Calculated properties

Calculations on KNa2Cl3 in Immm with WC yield a hole mass (harmonic mean over directions) of 1.492 m_e, a shear modulus (Hill average) of 11.86 GPa, a Young's modulus (Hill average) of 30.08 GPa, a Poisson's ratio (Hill average) of 0.268 and a longitudinal speed of sound in a polycrystal of 4.228 km/s. Calculations on ZnSiN2 in R-3m with rev-vdW-DF2 yield a hole mass (harmonic mean over directions) of 0.684 m_e. Calculations on a 2D sheet of rhombohedral MoS2 (2 layers) with DFT-PBEsol yield a hole mass (harmonic mean over directions) of 0.983 m_e. With SCAN, we obtain for Mg4AsCl5 in P-62m (remark: doubtful) a hole mass (harmonic mean over directions) of 4.263 m_e.